DFT results

With HSE06-D3(BJ)//r²SCAN+rVV10, we obtain for the reaction O-H* + Hf(NMe2)4 → O-Hf(NMe2)3* + HNMe2 (Hf(NMe2)4 = tetrakis(dimethylamido)hafnium) at a full inhibitor layer of butylphosphonic acid (bound by BuPO3H2 → PC4H10O3* + H*; 2.8 per nm²) on wurtzite CoO(0001) with 5.7 bridging OH per nm² (a model of cobalt's native oxide) (1.40 nm² cell) (remark: not checked against measurements; a surface atom is drawn up, over an unknown barrier; an unconfirmed saddle; other bonds change too; the true top may be higher) an energy of the transition state with respect to the separated reactants of -0.85 eV and an activation barrier from the adsorbed state of 0.16 eV.

Calculations on the reaction Si-H* + Ru(tmm)(CO)3 → Si-Ru(CO)3(tmm·H)* (Ru(tmm)(CO)3 = tricarbonyl(trimethylenemethane)ruthenium) at a full inhibitor layer of (dimethylamino)trimethylsilane (bound by SiMe3(NMe2) + H* → SiC3H9* + C2H7N; 3.4 per nm²), less one molecule per cell, on OH/H-terminated Si(100)-(2×1) (one of each per dimer, all OH on the same side of the dimer row) (supercell area of 1.18 nm²) with r²SCAN+rVV10 (remark: not checked against measurements) yield an energy of the transition state with respect to the separated reactants of 2.25 eV, an activation barrier from the adsorbed state of 3.01 eV, a TS energy on the inhibited surface relative to that on the uninhibited surface, each at its best site of 1.16 eV and a ΔE_rxn (separated reactants → adsorbed products) of 0.82 eV.